Compound, Symmetry, Case, Method, Theoretical smallest direct gap [eV]
PdS3Si, C2/m, "uniaxial [010] strain of -2.25%, laterally clamped", HSE06, 2.531